Gd3Cu2Ge4 [C2/m] / DFT (r2SCAN) / worst-axis resistivity scaling figure of merit ρ_0 × λ: 45.4 ×10⁻¹⁶ Ω m² / degree of transport spin polarisation: 39 %
Zn2SiAs3 [Imm2, orthorhombic] / DFT (r2SCAN) / worst-axis resistivity scaling figure of merit ρ_0 × λ: 267 ×10⁻¹⁶ Ω m²
CuAu5Bi [P4/mmm, tetragonal] / DFT (r2SCAN) / worst-axis resistivity scaling figure of merit ρ_0 × λ: 12.8 ×10⁻¹⁶ Ω m²
IrAl6Ge2 [P-62m, hexagonal] / DFT (r2SCAN) / worst-axis resistivity scaling figure of merit ρ_0 × λ: 29.2 ×10⁻¹⁶ Ω m²
Sr3RhSn3 [C2/m, monoclinic] / DFT (r2SCAN) / worst-axis resistivity scaling figure of merit ρ_0 × λ: 99.6 ×10⁻¹⁶ Ω m²
CaCu4As2 [R-3m, rhombohedral] / DFT (r2SCAN) / worst-axis resistivity scaling figure of merit ρ_0 × λ: 34.2 ×10⁻¹⁶ Ω m²
Ca2NiAg [Amm2] / DFT (r2SCAN) / worst-axis resistivity scaling figure of merit ρ_0 × λ: 30.9 ×10⁻¹⁶ Ω m²
La3IrIn3Sn2 [P-62m, hexagonal] / DFT (r2SCAN) / worst-axis resistivity scaling figure of merit ρ_0 × λ: 52.0 ×10⁻¹⁶ Ω m²
Co2CrGe [P4/mmm, tetragonal] / DFT (r2SCAN) / worst-axis resistivity scaling figure of merit ρ_0 × λ: 26.3 ×10⁻¹⁶ Ω m² / degree of transport spin polarisation: 96 %
Sr3Ag9Zn2 [Immm] / DFT (r2SCAN) / worst-axis resistivity scaling figure of merit ρ_0 × λ: 23.0 ×10⁻¹⁶ Ω m²
MnNi2Pt8 [C2/m, monoclinic] / DFT (r2SCAN) / worst-axis resistivity scaling figure of merit ρ_0 × λ: 18.9 ×10⁻¹⁶ Ω m² / degree of transport spin polarisation: 29 %
Tm3Mg2Al2 [Cmmm, orthorhombic] / DFT (r2SCAN) / worst-axis resistivity scaling figure of merit ρ_0 × λ: 31.1 ×10⁻¹⁶ Ω m²
La2Au3Ga2 [Cmcm] / DFT (r2SCAN) / worst-axis resistivity scaling figure of merit ρ_0 × λ: 28.0 ×10⁻¹⁶ Ω m²
La4Cu3Ag [Pmm2] / DFT (r2SCAN) / worst-axis resistivity scaling figure of merit ρ_0 × λ: 27.3 ×10⁻¹⁶ Ω m² / degree of transport spin polarisation: 3 %
Y3ZnAl3Sn2 [P-62m, hexagonal] / DFT (r2SCAN) / worst-axis resistivity scaling figure of merit ρ_0 × λ: 25.5 ×10⁻¹⁶ Ω m²
BaNi4In6 [I-42m, tetragonal] / DFT (r2SCAN) / worst-axis resistivity scaling figure of merit ρ_0 × λ: 65.2 ×10⁻¹⁶ Ω m²
Ru5Si3 [Pbam, orthorhombic] / DFT (r2SCAN) / worst-axis resistivity scaling figure of merit ρ_0 × λ: 23.8 ×10⁻¹⁶ Ω m²
SrAg4Ga [Cmmm] / DFT (r2SCAN) / worst-axis resistivity scaling figure of merit ρ_0 × λ: 20.0 ×10⁻¹⁶ Ω m²
Ir2CuAl8 [Immm, orthorhombic] / DFT (r2SCAN) / worst-axis resistivity scaling figure of merit ρ_0 × λ: 45.8 ×10⁻¹⁶ Ω m²
SrAu6Zn6 [Immm] / DFT (r2SCAN) / worst-axis resistivity scaling figure of merit ρ_0 × λ: 16.3 ×10⁻¹⁶ Ω m²
Ta7Mn6 [R-3m, rhombohedral] / DFT (r2SCAN) / worst-axis resistivity scaling figure of merit ρ_0 × λ: 27.3 ×10⁻¹⁶ Ω m²
Zr6BP2 [P-62m] / DFT (r2SCAN) / worst-axis resistivity scaling figure of merit ρ_0 × λ: 102 ×10⁻¹⁶ Ω m²
CaRh2SiP [I4mm, tetragonal] / DFT (r2SCAN) / worst-axis resistivity scaling figure of merit ρ_0 × λ: 16.1 ×10⁻¹⁶ Ω m²
khatyrkite (CuAl2) / DFT (r2SCAN) / worst-axis resistivity scaling figure of merit ρ_0 × λ: 8.49 ×10⁻¹⁶ Ω m²